DFT results

| Compound | Space group | Method | ρ [g/cm3] | Energy above the convex hull of competing phases [meV atom⁻¹] | Cohesive energy per atom [eV/atom] | Density of states at the Fermi energy [per eV per atom] |
|---|---|---|---|---|---|---|
| Ca3Si4 | Immm | r²SCAN | 2.47 | 26 | 4.07 | 0.47 |